TaNbP2 (space group Pmm2) was studied in GGA-PBE (remark: doubtful), where its average band velocity magnitude at EF equals 3.500 10⁵ m/s.